Calculated properties

a free-standing (101) film of 6 cation layers cut from anatase (I41/amd) TiO2 (2×1 cell, bare, doped with 2 Lu for Ti and 1 O vacancy per 39 Å² cell, dopants in the second cation layer) was studied in LDA on r2SCAN+rVV10 geometries (remark: not checked against measurements), where its solution energy (taking up bixbyite Lu2O3 and giving off rutile TiO2) equals 1.178 eV per Lu and its doping-induced change in the vacuum level difference (dopant-side surface minus opposite surface) equals -0.32 eV.

a free-standing (-111) slab of monoclinic (P21/c) Hf0.5Zr0.5O2 with 6 cation layers (Hf and Zr in alternating planes, unpassivated surfaces, 2 Lu replacing Hf and 1 O vacancy per 44-Å² cell, dopants centrally placed) was studied in PBEsol on r2SCAN+rVV10 geometries (remark: not checked against measurements), where its Lu solution energy with bixbyite Lu2O3 as source and monoclinic HfO2 as sink equals 0.664 eV per Lu and its absolute value of the change in the vacuum potential jump on dopant incorporation equals 0.00 eV.

a freestanding (100)-oriented HfO2 thin film 6 cation layers thick, cut from the ferroelectric orthorhombic Pca2_1 phase (2 Lu_Hf (2nd cation layer) + 1 V_O per 1×2 cell, cell area 51 Å², clean slab, polar axis ∥ [001]) was studied in r2SCAN+rVV10 (remark: not checked against measurements), where its Lu solution energy with bixbyite Lu2O3 as source and monoclinic HfO2 as sink equals 0.470 eV per Lu and its doping-induced change in the vacuum level difference (dopant-side surface minus opposite surface) equals -0.41 eV.